Simulation summary

Q: What does LDA give for orthorhombic Nb$_{2}$TaTiW$_{2}$ (Cmmm)?
A: The N(E) within ~0.2 eV of E$_{F}$ is 1.157 states/eV per atom.

Task: estimate the PBEsol result for cubic HfVW$_{2}$ (F$\bar{4}$3m).
Answer: N(E) within ~0.2 eV of E$_{F}$ 1.195 states/eV per atom, ⟨v$_{F}$⟩ 4.877 10⁵ m/s, VRH shear modulus G 73.56 GPa, E$_{VRH}$ 198.7 GPa, C$_{11}$ 336.7 GPa and C$_{12}$ 164.2 GPa

Q: What does optB88-vdW give for tetragonal Al$_{3}$Ni$_{2}$W (P4/mmm)?
A: The N(E) within ~0.2 eV of E$_{F}$ is 0.384 states/eV per atom.

Q: What does r2SCAN-L give for VZrTa2Ge2 (I4mm)?
A: The N(E) within ~0.2 eV of E$_{F}$ is 0.500 states/eV per atom.

Task: estimate the HSE06 result for Cr3Si (Pm-3n) (-1.2% biaxial strain in the (001) plane).
Answer: N(E) within ~0.2 eV of E$_{F}$ 0.491 states/eV per atom, ΔE vs. the undeformed cell 6.420 meV/atom and average in-plane stress (tensile positive) -8.097 GPa

Task: estimate the rVV10 result for tetragonal Nb$_{3}$Se$_{2}$Ta (P4mm).
Answer: N(E) within ~0.2 eV of E$_{F}$ 0.683 states/eV per atom, VRH shear modulus G 42.98 GPa, E$_{VRH}$ 108.9 GPa, C$_{11}$ 224.3 GPa, C$_{12}$ 98.71 GPa and C$_{13}$ 30.29 GPa

Task: estimate the r²SCAN result for orthorhombic InV$_{3}$ (Cmmm).
Answer: N(E) within ~0.2 eV of E$_{F}$ 1.155 states/eV per atom, ⟨v$_{F}$⟩ 2.706 10⁵ m/s, polarization-averaged intraband plasma energy 4.380 eV and direction-averaged ρλ 8.539 10⁻¹⁶ Ω m²

Q: What does HSE06 give for cubic AlCGd$_{3}$ (Pm$\bar{3}$m) ((001) biaxial strain, ε = -2.4%)?
A: The N(E) within ~0.2 eV of E$_{F}$ is 0.291 states/eV per atom, the spin polarization P close to the Fermi level is -14.95 %, the max. atomic spin moment m$_{s}$ is 7.037 μB, the ΔE vs. the undeformed cell is 17.23 meV/atom and the average in-plane stress (tensile positive) is -4.909 GPa.

Q: What does LDA give for In5As2Sb3 (R3m)?
A: The N(E) within ~0.2 eV of E$_{F}$ is 0.045 states/eV per atom.

Task: estimate the r²SCAN result for Sc3RhGa2 (P4/mmm).
Answer: N(E) within ~0.2 eV of E$_{F}$ 0.436 states/eV per atom, polarization-averaged intraband plasma energy 3.980 eV, bare in-plane plasma frequency ω$_{p}$,ab 4.169 eV, c-axis unscreened plasma energy 3.574 eV, direction-averaged ρλ 16.30 10⁻¹⁶ Ω m² and bulk resistivity × MFP, basal plane 14.59 10⁻¹⁶ Ω m²

Q: What does r2SCAN+D3(BJ)-ATM+SOC give for orthorhombic Ge$_{2}$Hf$_{2}$NbTa (Immm) (shear strain of +4.5% between the [001] and [010] directions)?
A: The N(E) within ~0.2 eV of E$_{F}$ is 0.429 states/eV per atom, the ΔE vs. the undeformed cell is 9.714 meV/atom and the tangential stress is 3.823 GPa.

Q: What does MS1 give for orthorhombic AlCuGaHf (Pmmm)?
A: The N(E) within ~0.2 eV of E$_{F}$ is 0.324 states/eV per atom and the ⟨v$_{F}$⟩ is 6.629 10⁵ m/s.

Q: What does optPBE-vdW give for C15 Ir$_{2}$La?
A: The N(E) within ~0.2 eV of E$_{F}$ is 0.576 states/eV per atom.

Task: estimate the r2SCAN+SOC result for tetragonal AgEuFSe (P4/nmm).
Answer: N(E) within ~0.2 eV of E$_{F}$ 1.287 states/eV per atom, max. atomic spin moment m$_{s}$ 6.512 μB and largest absolute orbital contribution to an atom's magnetic moment 0.178 μB

Q: What does LDA give for TaPt2 (Immm) (+2.4% shear strain between [100] and [010])?
A: The N(E) within ~0.2 eV of E$_{F}$ is 0.526 states/eV per atom and the ⟨v$_{F}$⟩ is 6.029 10⁵ m/s.

Task: estimate the AM05 result for orthorhombic La$_{2}$Mg (Cmcm) ((001) biaxial strain, ε = +0.5%).
Answer: N(E) within ~0.2 eV of E$_{F}$ 1.183 states/eV per atom

Task: estimate the PBEsol result for tetragonal B$_{2}$LuRu$_{2}$ (I4/mmm).
Answer: N(E) within ~0.2 eV of E$_{F}$ 0.595 states/eV per atom, VRH shear modulus G 56.86 GPa, E$_{VRH}$ 131.2 GPa, C$_{11}$ 140.6 GPa, C$_{12}$ -24.76 GPa and C$_{13}$ 54.41 GPa

Q: What does PBEsol+SOC give for rhombohedral Ca$_{2}$InRh$_{3}$ (R$\bar{3}$m)?
A: The N(E) within ~0.2 eV of E$_{F}$ is 0.707 states/eV per atom.

Q: What does HSE06 give for orthorhombic AlCuMo (Fmmm) (lattice fixed to that of RuCuAl)?
A: The N(E) within ~0.2 eV of E$_{F}$ is 0.317 states/eV per atom.

Task: estimate the PBEsol result for tetragonal Ir$_{2}$PdTi$_{3}$ (P4/mmm).
Answer: N(E) within ~0.2 eV of E$_{F}$ 1.097 states/eV per atom, VRH shear modulus G 74.11 GPa, E$_{VRH}$ 199.6 GPa, C$_{11}$ 327.8 GPa, C$_{12}$ 149.0 GPa and C$_{13}$ 172.2 GPa

Q: What does HSE06 give for L12 Ni$_{3}$Sn (Pm$\bar{3}$m) (+0.8% strain applied along the [001] axis)?
A: The N(E) within ~0.2 eV of E$_{F}$ is 0.422 states/eV per atom, the ⟨v$_{F}$⟩ is 2.341 10⁵ m/s, the ΔE vs. the undeformed cell is 0.443 meV/atom and the tension-positive uniaxial stress is 1.368 GPa.

Q: What does r2SCAN+SOC give for CaScAu2Ga2 (P-3m1)?
A: The N(E) within ~0.2 eV of E$_{F}$ is 0.378 states/eV per atom.

Q: What does HSE06 give for monoclinic Au$_{3}$Sn$_{4}$ (C2/m)?
A: The N(E) within ~0.2 eV of E$_{F}$ is 0.368 states/eV per atom, the VRH shear modulus G is 18.42 GPa, the E$_{VRH}$ is 51.21 GPa, the polycrystalline Poisson's ratio ν (Hill average) is 0.390, the isotropic aggregate V$_{P}$ is 3.111 km/s and the transverse sound velocity v$_{t}$ of the polycrystalline aggregate is 1.323 km/s.

Task: estimate the MS-B86bl result for trigonal Cd$_{3}$Pt$_{2}$ (P$\bar{3}$m1).
Answer: N(E) within ~0.2 eV of E$_{F}$ 0.382 states/eV per atom